r2SCAN run on Ti3Mo4RuN8 [Cm], neutral Mo vacancy (site 3 of 4), 32-atom cell finished: average outward movement of the atoms coordinating the defect site = 0.073 angstrom, greatest distance moved by any host atom = 0.273 angstrom
PBEsol run on Ti₄IrCu(110) surface [P4/mmm, no. 123], 4.2 Å film finished: γ_surf = 2.20 J/m²
r2SCAN+rVV10 run on Zr₂Pt₃S₅Se₅ [P3m1, no. 156], neutral V_Zr center (next to 6 S), 45-atom cell, from the pure elements finished: defect formation energy = 9.55 eV
optB88-vdW run on CaLaZn [I4mm, no. 107], neutral La_Ca center, 27-atom cell finished: DOS within ~0.4 eV of E_F = 1.022 states/eV per atom
PBEsol run on PtSbAs(110) surface [P2₁/c, no. 14], 8.8 Å film finished: E_vac − E_F = 4.60 eV
HSE06 run on SrThCl₆(10-10) surface [R-3, no. 148], 9.8 Å film finished: electron affinity χ = 3.37 eV
HSE06 run on CsRbOsO₄(100) surface [I-4, no. 82], 16.6 Å film finished: electron affinity χ = 2.72 eV
HSE06 run on Mg₃ZnW₄O₁₆ [C2, no. 5] finished: calculated bandgap energy = 4.76 eV
HSEsol run on BaMo₂F₈(010) surface [Immm, no. 71], 4.2 Å film (remark: not the ground state) finished: E_vac − E_VBM = 6.26 eV
r2SCAN run on Ti₇CuAl₆ [P2/m, no. 10], neutral V_Ti center (site 2 of 4), 28-atom cell finished: DOS within ~0.4 eV of E_F = 0.855 states/eV per atom
r2SCAN+SOC run on Mo₃Si₄ [I4/mmm, no. 139], neutral Si_Mo center (14-fold site), 35-atom cell finished: DOS within ~0.4 eV of E_F = 0.250 states/eV per atom
SCAN run on PbAt₂ [P6₃mc, no. 186], freestanding sheet, 2 layers finished: harmonic mean of the directional hole effective masses = 1.112 m0